Calculations on Cu3MoS4 in #46 with PBEsol+DMFT yield a largest lasting moment of a d shell in the paramagnet of 0.263 μB, a largest instantaneous moment of a d shell of 1.792 μB and a mass enhancement of the quasiparticles of 1.108.
With PBEsol+DMFT, we obtain for GaNiSi2O6 in #146 (R3 configuration, 46% heteroatomic pairs) a largest lasting moment of a d shell in the paramagnet of 0.962 μB and a largest instantaneous moment of a d shell of 1.011 μB.
Calculations on GaRhLi2 in #216 with PBEsol+DMFT yield a largest lasting moment of a d shell in the paramagnet of 0.028 μB, a largest instantaneous moment of a d shell of 1.087 μB and a mass enhancement of the quasiparticles of 1.054.
With PBEsol+DMFT, we obtain for FeAg8 in I4/mmm a largest lasting moment of a d shell in the paramagnet of 2.818 μB and a largest instantaneous moment of a d shell of 2.878 μB.
Calculations on ZnMnBa2O2SeS in #156 (lattice fixed to that of Sr2MnZnO2SeS) with PBEsol+DMFT yield a largest lasting moment of a d shell in the paramagnet of 4.754 μB and a largest instantaneous moment of a d shell of 4.780 μB.
Calculations on FeGaCu2O4 in #187 (+0.75% [1-100]/[0001] shear strain) with PBEsol+DMFT yield a largest lasting moment of a d shell in the paramagnet of 4.732 μB and a largest instantaneous moment of a d shell of 4.757 μB.
With PBEsol+DMFT, we obtain for LaNi2Al5 in Immm a largest lasting moment of a d shell in the paramagnet of 0.018 μB, a largest instantaneous moment of a d shell of 0.943 μB and a mass enhancement of the quasiparticles of 1.061.
Calculations on manganese aluminum (MnAl) in #221 with PBEsol+DMFT yield a largest lasting moment of a d shell in the paramagnet of 2.447 μB and a largest instantaneous moment of a d shell of 2.891 μB.